{"compound": "Mo(110) with one threefold-site O atom per two top-layer Mo atoms (2×1 periodicity)", "system": "surface Mo atom (bonded to O and 10 Mo, and to Cl of the adsorbate; 1.1 Å below the adsorbate-free surface's top heavy atom; one of 2 alike) beside intact adsorbed MoCl5, surface coverage 0.89 nm⁻²", "method": "r2SCAN on r2SCAN+rVV10 geometries", "remark": "partly dissociated, with a bond stretched by over 18%; at best metastable, as a reacted form is lower", "Mo Bader charge (ground state) [e]": 0.48, "Bader charge on Mo in the core-hole state, including the charge of the hole [e]": 0.04}